Computed values

Compound; Case; Method; Zero point energy (ZPE) [eV]; Harmonic wavenumber of the lowest-frequency vibration [cm^-1]; Largest harmonic wavenumber [cm^-1]
gaseous SeH(NHMe)⁻; doublet, in loosely held pieces, anion of: hydrido(methylamido)selenium; ωB97X-D3(BJ); 1.534; 57; 3290
gaseous ZrF3Cl⁻; doublet, anion of: chlorotrifluorozirconium; ωB97X-D3(BJ); 0.164; 82; 565